Calculated properties

* monoclinic ZrO2, space group P21/c, with Ti substituted on 12.5% of the cation sublattice, in-plane cell vectors of the polar phase's (001) plane scaled by +2% biaxial strain, own orientation of lowest energy, one special quasi-random Zr28Ti4O64 cell: r2SCAN+rVV10 (remark: not checked against measurements) energy relative to the polar Pca21 film -56.8 meV per formula unit
* monoclinic HfO2, space group P21/c, with Ti substituted on 12.5% of the cation sublattice, in-plane cell vectors of the polar phase's (001) plane scaled by +2% biaxial strain, own orientation of lowest energy, one special quasi-random Hf28Ti4O64 cell: DFT-LDA (remark: not checked against measurements) energy relative to the polar Pca21 film -85.4 meV per formula unit
* t-phase Hf0.5Zr0.5O2 (P42/nmc) with 3.12% Ba (cation-site basis) and 1.56% compensating O vacancies (O-site basis), in-plane cell vectors of the polar phase's (111) plane scaled by -3% biaxial strain, own orientation of lowest energy, one special quasi-random Zr16Hf15BaO63 cell: r2SCAN+rVV10 (remark: this method missed its lab check; the tetragonal cell is distorted, and is tetragonal only on average) energy relative to the polar Pca21 film -21.8 meV per formula unit
* tetragonal (P42/nmc) ZrO2 with Er on 6.25% of the cation sites and compensating vacancies on 1.56% of the O sites, clamped to the polar phase's (111) plane at 0% biaxial strain, in its own lowest orientation, one quasi-random Zr30Er2O63 cell: DFT (r2SCAN) (remark: the same calculation in r2SCAN+rVV10 missed its lab check) energy relative to the polar Pca21 film 6.1 meV per formula unit